| crystal | space group | case | method | result |
|---|---|---|---|---|
| ordered Hf0.5Zr0.5O2 | I4_1/a | - | r2SCAN meta-GGA | volume per atom 11.1 Å3/atom |
| Ba3B6Ge2O16 | P-1 | +1% (001) biaxial strain | DFT (PBEsol) | largest O–ligand distance in the first coordination shell 1.513 angstrom; out-of-plane strain normal to (001) -0.509 % |